Computed values

Co$_{3}$Fe [P4/mmm] was studied in DFT-r2SCAN, where its formation energy from the elements equals -0.1 eV atom⁻¹.
Within DFT-r2SCAN, NiMnGe [F$\bar{4}$3m] is found to have a highest magnetic moment on any atom of 3.54 Bohr magnetons, a magnetisation μ$_{0M}$ of 0.91 T, an abs(P(E$_{F}$)) of 11 % and an energy advantage of parallel spin alignment over the best alternative arrangement of 116 meV per magnetic atom.
Within r2SCAN+rVV10, CuKS [Cmcm] is found to have a formation energy from the elements of -0.8 eV atom⁻¹.
Within DFT-r2SCAN, OsNaSiO$_{6}$ [P312] is found to have a volume per atom of 12 A^3/atom.